a search for surface states (r²SCAN) run on tetragonal zircon BiVO₄ finished: calculated reach of empty surface states into the gap = 0.13 eV, calculated reach of filled surface states into the gap = 0.00 eV, calculated part of the gap that surface states fill = 0.13 eV
RPBE run on Nb₃Ni(111) (Pm-3n) (remark: on (111), O next to Nb, H to Nb and Ni) finished: barrier to splitting adsorbed H2O in RPBE = 0.38 eV, transition-state energy for splitting H2O in RPBE = -0.29 eV, energy of H2O's fragments side by side in RPBE = -1.73 eV
r2SCAN meta-GGA run on SrAu2In2 (Pnma), (302) surface finished: work function = 3.8 eV
RPBE run on Rh₃Te₄ (C2/m), face: (1 0 0) (remark: on (100)) finished: potential of zero charge in RPBE = -0.20 V, double layer's capacitance in RPBE = 16.5 μF/cm²
band alignment in G0W0 (on r²SCAN's bands) run on Cs₂NaAlP₂(010) (Ibam) finished: ionisation energy by G0W0 = 2.28 eV, electron affinity by G0W0 = -0.42 eV
HSE06 hybrid DFT run on In7Ga24BN32 (P-43m) finished: strongest infrared line in HSE06 = 529 cm⁻¹, strength of the strongest infrared line in HSE06 = 37122 km/mol per formula unit, strength per volume of all the infrared lines in HSE06 = 78.97 km/mol per Å³, share of the strongest infrared line in the strength of all, in HSE06 = 61 %, highest vibration at Γ, without the longitudinal shift, in HSE06 = 768 cm⁻¹
the study of doping limits (r²SCAN, against HSE06's band edges) run on Sr₂CuO₂Br (R-3m) finished: n-type doping limit below the conduction-band bottom = 1.12 eV, p-type doping limit above the valence-band top = 0.44 eV
r²SCAN+rVV10 run on Na₃AlTe₃ (P2₁/c) finished: formation energy = -1.0 eV/atom
r²SCAN+rVV10 run on CuPaF₆ (R-3) finished: magnetic moment = 0.0 μB/atom
r2SCAN meta-GGA run on Cs₅Au₆ (Cmmm) finished: volume = 38 Å³/atom
r²SCAN+U+rVV10 run on BaGd₂NiO₅(013) (Immm) finished: surface energy = 1.2 J/m2
r2SCAN meta-GGA run on CuAlOS (P4/nmm) finished: density = 4.06 g/cm³, energy above competing phases = 177 meV/atom, cohesive energy = 4.90 eV/atom
r2SCAN meta-GGA run on PbIn₂O₅ (Cmcm) finished: bulk modulus = 140 GPa
r²SCAN+rVV10 run on Y₄Co₄Ga (C2/m) finished: density = 6.30 g/cm³, energy above competing phases = 58 meV/atom, cohesive energy = 4.70 eV/atom, states at Fermi level = 0.56 per eV per atom
r²SCAN+rVV10 run on Ru₆Al₅Ge (Cmmm) finished: formation energy = -0.7 eV/atom
r2SCAN meta-GGA run on AgZn₂Al(10-14) (R-3m) finished: adsorption energy of whole NH3 in r2SCAN = -0.64 eV